[r2SCAN+U] chromium jarosite (KCr3(SO4)2(OH)6): mean Bader charge (K) = 0.88 e, mean Bader charge (Cr) = 1.96 e, mean Bader charge (H) = 0.62 e, mean Bader charge (S) = 4.09 e, mean Bader charge (O) = -1.33 e
[r2SCAN meta-GGA] TiFeCoAl in F-43m: energy above hull = 0.0 meV/atom, cohesive energy = 4.88 eV/atom, density = 6.59 g/cm³
[r2SCAN meta-GGA] Li2SrCrN3 (lithium strontium chromium nitride) in No. 61: mean Bader basin volume (Li) = 3.3 Å³, mean Bader basin volume (Sr) = 17.5 Å³, mean Bader basin volume (Cr) = 8.4 Å³, mean Bader basin volume (N) = 18.2 Å³
[r2SCAN meta-GGA] I3 Li2 O9 Rb1 in No. 14: mean Bader charge (Rb) = 0.89 e, mean Bader charge (Li) = 0.90 e, mean Bader charge (I) = 2.68 e, mean Bader charge (O) = -1.19 e